Computed values

| formula | system | theory | remark | Hf 4f7/2 BE shift from the substrate signal [eV] |
|---|---|---|---|---|
| bare monoclinic HfO2(001) | surface Hf atom (bonded to 5 O, and to O of the adsorbate; 0.8 Å below the adsorbate-free surface's top heavy atom) beside intact adsorbed N2O, coverage 0.95 per nm² | PBEsol ΔSCF on r2SCAN+rVV10 geometries | its lab check passed, but had no case like this; the surface is metastable, as it has a lower form; less sure for a transition metal in a compound | 0.08 |